DFT results

Task: estimate the r²SCAN result for CaPtSn₂Si (I4mm, #107).
Answer: c33 123.7 GPa, c44 31.04 GPa, ν_H 0.348, isotropic aggregate V_P 4.011 km/s, polycrystalline shear wave velocity 1.938 km/s and elastic-constant Debye temperature T_D 229.4 K

Q: What does HSE06 give for ScTi2InC (P4/mmm)?
A: The c33 is 295.6 GPa, the c44 is 94.27 GPa, the ν_H is 0.198, the isotropic aggregate V_P is 7.182 km/s, the polycrystalline shear wave velocity is 4.408 km/s and the elastic-constant Debye temperature T_D is 574.2 K.

Q: What does HSE06 give for Pb₄CGe₃ (P4̄m2, #115)?
A: The c33 is 73.95 GPa, the c44 is 33.25 GPa, the ν_H is 0.280, the isotropic aggregate V_P is 3.289 km/s, the polycrystalline shear wave velocity is 1.819 km/s and the elastic-constant Debye temperature T_D is 198.4 K.

Q: What does PBEsol give for Ti₂Mo₂Rh (I4/mmm, #139)?
A: The c33 is 370.1 GPa, the c44 is 90.00 GPa, the isotropically averaged Drude plasma energy is 3.977 eV, the ω_p (basal plane) is 4.539 eV, the ⟨ρλ⟩ (orientational average) is 15.80 10⁻¹⁶ Ω m² and the in-plane ρλ product is 11.82 10⁻¹⁶ Ω m².